Crystal & Space group & Case & Functional & Remark & Result \\
\hline
baddeleyite-type HfO$_{2}$ & - & Ta at the Hf position neighboring N at the O position, at the O site with 3 Hf neighbors (average distance 2.08 Å), spin moment 1 μB in the +3 charge state and 0 μB in the +2 charge state, with the +3 charge state in a metastable structure & HISS & one charge is never the lowest (negative U); the pair isn't bound at some charges; such values missed their lab check & photoluminescence linewidth at 0 K for recombination of a conduction-band electron with the defect in charge state +3 0.59 eV \\
ordered Hf$_{0.5}$Zr$_{0.5}$O$_{2}$ & Pc & interstitial H neighboring W at the Hf position, net magnetization 0 μB (q = +3), 1 μB (q = +2) & HISS & the pair isn't bound at some charges; such values missed their lab check & photoluminescence linewidth at 0 K for recombination of a conduction-band electron with the defect in charge state +3 0.55 eV \\
4H-SiC & - & Si vacancy defect neighboring Al at the Si position, Si(h) and Si(k) sites, total magnetization 2 μ_B (q = -1) and 3 μ_B (q = -2) & DD-r²SCAN & the same atoms are lower as another defect; the spin is unsure; may be a broken-symmetry spin state; the pair isn't bound at some charges; such values missed their lab check & photoluminescence linewidth at 0 K for recombination of a conduction-band electron with the defect in charge state -1 0.33 eV; PL FWHM (0 K, hole capture, initial charge -2) 0.33 eV \\
monoclinic Ga$_{2}$O$_{3}$ & - & interstitial H neighboring C at the O position, O sublattice position coordinated by 3 Ga atoms, mean separation 1.91 Å, total spin magnetization 1 μB (charge state 0), 0 μB (charge state -1) & DD-r²SCAN & one charge is never the lowest (negative U); the host also self-traps holes; such values missed their lab check & PL FWHM (0 K, hole capture, initial charge -1) 0.55 eV \\
rutile (TiO$_{2}$) & - & Rh at the Ti position, net magnetization 1 μB (q = 0), 0 μB (q = -1) & DD-r²SCAN & depends on the cell's size; such values missed their lab check & photoluminescence linewidth at 0 K for recombination of a conduction-band electron with the defect in charge state 0 0.47 eV \\
β-Si$_{3}$N$_{4}$ & P6$_{3}$/m & C at the Si position neighboring C at the Si position, N↑ − N↓ equivalent to 0 μB at q = 0 and 1 μB at q = -1, higher-lying local minimum at q = -1 & HSE06 & one charge is never the lowest (negative U); the pair isn't bound at some charges; such values missed their lab check & photoluminescence linewidth at 0 K for recombination of a conduction-band electron with the defect in charge state 0 0.56 eV; PL FWHM (0 K, hole capture, initial charge -1) 0.81 eV \\
cubic diamond (C) & - & interstitial H neighboring a substitutional S impurity, net magnetization 1 μB (q = 0), 0 μB (q = -1) & HISS & such values missed their lab check & PL FWHM (0 K, hole capture, initial charge -1) 0.40 eV \\
c-BN & - & interstitial H, N↑ − N↓ equivalent to 1 μB at q = 0 and 0 μB at q = -1, higher-lying local minimum at q = -1 & r2SCAN & such values missed their lab check & PL FWHM (0 K, hole capture, initial charge -1) 0.78 eV \\
GaAs & - & interstitial H neighboring an As vacancy defect, N↑ − N↓ equivalent to 0 μB at q = +2 and 1 μB at q = +1, higher-lying local minimum at q = +1 & HISS & one charge is never the lowest (negative U); such values missed their lab check & photoluminescence linewidth at 0 K for recombination of a conduction-band electron with the defect in charge state +2 0.09 eV; PL FWHM (0 K, hole capture, initial charge +1) 0.20 eV \\
AlN & - & Pt at the Al position, net magnetization 1 μB (q = +2), 2 μB (q = +1) & HSE06 & such values missed their lab check & photoluminescence linewidth at 0 K for recombination of a conduction-band electron with the defect in charge state +2 0.50 eV \\
ZnSe & - & antisite Se on the Zn sublattice, net magnetization 1 μB (q = +1), 0 μB (q = 0) & DD-r²SCAN & such values missed their lab check & photoluminescence linewidth at 0 K for recombination of a conduction-band electron with the defect in charge state +1 0.25 eV; PL FWHM (0 K, hole capture, initial charge 0) 0.14 eV \\
diamond cubic Si & Fd-3m & In on Si's site next to interstitial Ni, net spin 1 μB at charge 0 and 0 μB at charge -1, in a metastable form at charge -1 & r2SCAN & such values missed their lab check & photoluminescence linewidth at 0 K for recombination of a conduction-band electron with the defect in charge state 0 0.07 eV; PL FWHM (0 K, hole capture, initial charge -1) 0.07 eV \\